DFT results

| Formula | Space group | Method | Energy of mixing from InP and BP in the F-43m structure [meV/atom] |
|---|---|---|---|
| InB3P4 | P-43m | BLYP | 419.4 |
| In3BP4 | P-43m, #215 | PBE | 213.4 |